Computed values

| Formula | Case | Functional | Remark | Ga 1s binding energy shift in the initial-state approximation, relative to the Ga mean in the pristine film [eV] | ΔE_B(Ga 1s, initial state) with respect to the same site in the defect-free cell [eV] |
|---|---|---|---|---|---|
| a-InGaZnO4 | Ga atom (bonded to 4 O; 3.35 Å from the defect) at an O vacancy holding two H (charge 0; as two H on metals; the missing O was bonded to 3 In and 1 Zn; nearest metals In at 1.8 Å, Zn at 2.0 Å, In at 2.2 Å, In at 2.6 Å and Ga at 3.5 Å) | r2SCAN | not checked against measurements; a learned potential made the glass; includes a lasting rearrangement of the glass; with the core hole its sign may differ | 0.21 | -0.17 |
| In-Ga-O in the amorphous phase (In:Ga at. ratio 3:1) | Ga atom (bonded to 4 O; 4.00 Å from the defect) at an O vacancy (charge +2; the missing O was bonded to 4 In; nearest metals In at 2.4 Å, In at 2.5 Å, In at 2.6 Å, In at 3.1 Å and In at 3.2 Å) | r2SCAN | not checked against measurements; a learned potential made the glass; includes a lasting rearrangement of the glass; without the cell's charged background, about 0.2 eV higher per unit of positive charge; with the core hole its sign may differ | -0.03 | 0.06 |
| amorphous InGaZnO_x (In/Ga/Zn molar ratio 1/3/2) | Ga atom (bonded to 4 O; 3.77 Å from the defect) at an O vacancy (charge +2; the missing O was bonded to 3 Ga; nearest metals Ga at 1.7 Å, Ga at 1.9 Å, Zn at 3.1 Å, Zn at 3.3 Å and Ga at 3.4 Å) | r2SCAN | not checked against measurements; a learned potential made the glass; includes a lasting rearrangement of the glass; without the cell's charged background, about 0.2 eV higher per unit of positive charge; with the core hole its sign may differ | -0.35 | 0.00 |
| amorphous InGaZnO_x (In/Ga/Zn molar ratio 1/2/1) | Ga atom (bonded to 4 O; 3.72 Å from the defect) at an O vacancy holding one H (charge +1; as H on metal; the missing O was bonded to 1 In, 1 Ga and 1 Zn; nearest metals Ga at 1.7 Å, Zn at 1.9 Å, In at 2.9 Å, Zn at 3.5 Å and Ga at 3.5 Å) | r2SCAN | not checked against measurements; a learned potential made the glass; includes a lasting rearrangement of the glass; without the cell's charged background, about 0.2 eV higher per unit of positive charge; with the core hole its sign may differ | -0.15 | -0.04 |
| amorphous InGaZnO_x (In/Ga/Zn molar ratio 1/4/1) | Ga atom (bonded to 4 O; 3.38 Å from the defect) at an O vacancy (charge 0; the missing O was bonded to 1 In and 2 Ga; nearest metals Ga at 1.3 Å, Ga at 1.7 Å, In at 2.5 Å, Ga at 3.1 Å and Ga at 3.4 Å) | r2SCAN | not checked against measurements; a learned potential made the glass; with the core hole its sign may differ | -0.03 | 0.07 |
| a-Ga2O3 | Ga atom (bonded to 6 O; 2.88 Å from the defect) at interstitial H (charge -1; as a hydroxyl; nearest metals Ga at 2.4 Å, Ga at 2.7 Å, Ga at 2.8 Å, Ga at 2.9 Å and Ga at 3.1 Å) | r2SCAN | not checked against measurements; a learned potential made the glass; metals trap two of the electrons, and in HSE06 such forms are almost never as stable as charge +1; without the cell's charged background, about 0.2 eV higher per unit of positive charge; with the core hole its sign may differ | -0.38 | 0.13 |
| amorphous InGaZnO_x (In/Ga/Zn molar ratio 2/1/1) | Ga atom (bonded to 5 O; to 4 O without the defect; 2.62 Å from the defect) at interstitial H (charge +1; as a hydroxyl; nearest metals In at 2.6 Å, Ga at 2.6 Å, In at 2.6 Å, Ga at 2.6 Å and In at 2.9 Å) | r2SCAN | not checked against measurements; a learned potential made the glass; includes a lasting rearrangement of the glass; without the cell's charged background, about 0.2 eV higher per unit of positive charge; with the core hole its sign may differ | 0.21 | 0.00 |
| amorphous InGaZnO_x (In/Ga/Zn molar ratio 3/1/2) | Ga atom (bonded to 4 O; 3.38 Å from the defect) at an O vacancy holding one H (charge -1; as H on metal; the missing O was bonded to 2 In, 1 Ga and 1 Zn; nearest metals Zn at 1.9 Å, Ga at 2.0 Å, In at 2.1 Å, In at 2.4 Å and Ga at 3.4 Å) | r2SCAN | not checked against measurements; a learned potential made the glass; it may ionize in a larger cell; metals trap two of the electrons, and in HSE06 such forms are almost never as stable as charge +1; without the cell's charged background, about 0.2 eV higher per unit of positive charge; with the core hole its sign may differ | 0.50 | 0.17 |